Simulation summary

r²SCAN predicts that AlInSb2 [No. 115] has a formation energy referenced to the F-43m phases of InSb and AlSb of 8.630 meV/atom. revTPSS gives Al3InSb4 [No. 215] (remark: doubtful: it includes the strain energy of another functional's geometry) a formation energy referenced to the F-43m phases of InSb and AlSb of 6.097 meV/atom.